Simulation summary

Calculations on Al2 As4 Cu4 Ga2 Mg1 O20 [P1, no. 1] with HSE yield a max abs(m) in Cu atomic spheres of 0.77 Bohr magnetons. With HSE, we obtain for Cl2 F5 Mn2 Tl3 [I4/mmm, no. 139] a max abs(m) in Mn atomic spheres of 4.21 Bohr magnetons. Calculations on Cu1 F8 Na1 Pd2 [P$\bar{1}$, no. 2] with HSE yield a max abs(m) in Cu atomic spheres of 0.83 Bohr magnetons and a max abs(m) in Pd atomic spheres of 0.30 Bohr magnetons. Experimentally, Fe2(SO4)3 (monoclinic, P21/c) has an ordered moment of 4.52 μB (for Fe, 4.2 K, both Fe sites constrained equal, powder neutron diffraction). Calculations on ferric sulfate [R$\bar{3}$, no. 148] with HSE yield a max abs(m) in Fe atomic spheres of 4.12 Bohr magnetons. With HSE, we obtain for Ba3 O7 Pt2 [Cc, no. 9] a max abs(m) in Pt atomic spheres of 0.33 Bohr magnetons and a max abs(m) in O atomic spheres of 0.29 Bohr magnetons. With HSE, we obtain for Br8 Cs1 Mn1 Tl2 [P2/m, no. 10] a max abs(m) in Mn atomic spheres of 3.72 Bohr magnetons. Calculations on Cd1 F6 Fe1 Tl2 [Immm, no. 71] with HSE yield a max abs(m) in Fe atomic spheres of 3.49 Bohr magnetons. With HSE, we obtain for Al2 Ca2 Fe1 H1 O13 Si3 [P2$_{1}$/m, no. 11] a max abs(m) in Fe atomic spheres of 3.98 Bohr magnetons and a max abs(m) in O atomic spheres of 0.11 Bohr magnetons. With HSE, we obtain for Fe1 Mg2 O3 [Cm, no. 8] a max abs(m) in Fe atomic spheres of 3.46 Bohr magnetons. With HSE, we obtain for Br4 I1 Li1 U1 [C2/m, no. 12] a max abs(m) in U atomic spheres of 1.94 Bohr magnetons. Calculations on Fe5 O24 P6 Sn1 [R3, no. 146] with HSE yield a max abs(m) in Fe atomic spheres of 4.17 Bohr magnetons. Calculations on Na3Cr(CO3)(PO4) [P21/m] with HSE yield a max abs(m) in Cr atomic spheres of 3.15 Bohr magnetons. Calculations on Ge4 Mg1 Mn2 O12 [C2, no. 5] with HSE yield a max abs(m) in Mn atomic spheres of 3.34 Bohr magnetons. With HSE, we obtain for Br1 Cr1 I2 [C2/m, no. 12] a max abs(m) in Cr atomic spheres of 3.04 Bohr magnetons. With HSE, we obtain for F12 K6 Rh1 [P$\bar{1}$, no. 2] a max abs(m) in Rh atomic spheres of 0.62 Bohr magnetons and a max abs(m) in F atomic spheres of 0.48 Bohr magnetons. With HSE, we obtain for CeAc2N3 [Cmc21] a max abs(m) in Ce atomic spheres of 0.81 Bohr magnetons. With HSE, we obtain for BiTi8O7 [Cmmm] a max abs(m) in Ti atomic spheres of 0.37 Bohr magnetons. With HSE, we obtain for As1 Cl6 Cu1 K1 [C2, no. 5] a max abs(m) in Cu atomic spheres of 0.66 Bohr magnetons. With HSE, we obtain for RbKNbBr6 [P-31c] a max abs(m) in Nb atomic spheres of 0.70 Bohr magnetons. Calculations on scheelite-type KOsO$_{4}$ with HSE yield a max abs(m) in Os atomic spheres of 0.32 Bohr magnetons. With HSE, we obtain for Ag1 Ni1 O8 Tc2 [C2/m, no. 12] a max abs(m) in Ni atomic spheres of 1.66 Bohr magnetons and a max abs(m) in Tc atomic spheres of 0.21 Bohr magnetons. Calculations on Mg1 O6 Si2 V1 [C2/c, no. 15] with HSE yield a max abs(m) in V atomic spheres of 2.22 Bohr magnetons. With HSE, we obtain for Fe1 Ge1 O4 Zn1 [P4$_{1}$22, no. 91] a max abs(m) in Fe atomic spheres of 3.34 Bohr magnetons. With HSE, we obtain for Br6 Li1 Na2 V1 [R3, no. 146] a max abs(m) in V atomic spheres of 1.85 Bohr magnetons. With HSE, we obtain for Ir1 Ni1 Sc1 Sn1 [F$\bar{4}$3m, no. 216] a max abs(m) in Ni atomic spheres of 0.96 Bohr magnetons. Calculations on K2WBr4Cl2 [C2/m] with HSE yield a max abs(m) in W atomic spheres of 1.21 Bohr magnetons. Calculations on Cl6 Li1 Mo1 Tl1 [C2, no. 5] with HSE yield a max abs(m) in Mo atomic spheres of 1.39 Bohr magnetons. Calculations on Bi1 Fe1 O6 Ra1 Sr1 [F$\bar{4}$3m, no. 216] with HSE yield a max abs(m) in Fe atomic spheres of 3.99 Bohr magnetons. Calculations on O4 Rb3 U1 [Cmmm, no. 65] with HSE yield a max abs(m) in U atomic spheres of 0.82 Bohr magnetons. Calculations on Cs2 F12 Rh1 Zn3 [R$\bar{3}$m, no. 166] with HSE yield a max abs(m) in Rh atomic spheres of 0.63 Bohr magnetons. Calculations on Cl2 Cr1 Cs2 I2 [Cmce, no. 64] with HSE yield a max abs(m) in Cr atomic spheres of 3.49 Bohr magnetons. With HSE, we obtain for Ba1 Ga1 N1 [C2/m, no. 12] a max abs(m) in N atomic spheres of 0.22 Bohr magnetons.